NiPd6Sn (P4/mmm) / DFT-PBEsol / shear modulus: 51 GPa / Young's modulus: 140 GPa
Fe4Ir6Sn8Ta7Ti (P-4m2) / DFT-PBEsol / shear modulus: 84 GPa / Young's modulus: 220 GPa
S2Sb (P21) / r2SCAN+rVV10 / shear modulus: 17 GPa / Young's modulus: 39 GPa
O6RuTi2 (P21/c) / r2SCAN+U / shear modulus: 106 GPa / Young's modulus: 276 GPa
Al2KO6Ta (C2/m) / DFT (r2SCAN) / shear modulus: 132 GPa / Young's modulus: 321 GPa
Fe2Zn2C (P-3m1) / DFT (r2SCAN) / shear modulus: 91 GPa / Young's modulus: 229 GPa
C8Co2CuTi8 (I4/mmm) / DFT (r2SCAN) / shear modulus: 160 GPa / Young's modulus: 390 GPa
tetragonal Mn3Ge (I4/mmm) / DFT (r2SCAN) / shear modulus: 84 GPa / Young's modulus: 204 GPa
O8Ti3Zn2 (P21) / DFT (r2SCAN) / shear modulus: 15 GPa / Young's modulus: 40 GPa
wurtzite-derived zinc silicon nitride / DFT (r2SCAN) / shear modulus: 127 GPa / Young's modulus: 318 GPa
magnesium acetylide (MgC2) (P42/mnm) / DFT (r2SCAN) / shear modulus: 29 GPa / Young's modulus: 78 GPa
MgNaO6ScW (P21) / DFT (r2SCAN) / shear modulus: 80 GPa / Young's modulus: 203 GPa